compound & symmetry & method & bulk modulus [GPa] \\
\hline
Mg$_3$Te$_4$Zn & I$\bar{4}$2m, #121 & r2SCAN+rVV10 & 42 \\